Computed values

m-hafnium oxide, Ca at the Hf position paired with W at the Hf position (CaHf–WHf), charge -1, spin 1/2, about C1 symmetry, nucleus: Ca with 7 O at 2.20 to 2.41 Å, part of the defect, 3.28 Å from the atom with the most spin | PBEsol on HSE06 geometries | quadrupole coupling constant e²qQ/h of ⁴³Ca: -1.82 MHz | net unpaired spin inside the atomic Voronoi polyhedron: 0.001 electrons
monoclinic ZrO2 [P21/c], Ca on Zr's site next to a vacancy of O, charge +1, spin 1/2, on the O site with 3 Zr at a mean 2.09 Å, about C1 symmetry, nucleus: Ca with 6 O at 2.21 to 2.33 Å, part of the defect, 2.27 Å from the atom with the most spin | r2SCAN on HSE06 geometries (remark: this charge is never the stable one) | quadrupole coupling constant e²qQ/h of ⁴³Ca: -6.01 MHz | net unpaired spin inside the atomic Voronoi polyhedron: -0.001 electrons
β-gallium oxide [C2/m, no. 12], Ca at the Ga position paired with N at the O position (CaGa–NO), charge +3, spin 1/2, on the O site with 3 Ga at a mean 1.91 Å and the Ga site with 6 O at a mean 2.00 Å, about C1 symmetry, nucleus: Ca with 5 O at 2.13 to 2.33 Å, part of the defect, 3.39 Å from the atom with the most spin | r2SCAN on HSE06 geometries | quadrupole coupling constant e²qQ/h of ⁴³Ca: -8.47 MHz | net unpaired spin inside the atomic Voronoi polyhedron: 0.003 electrons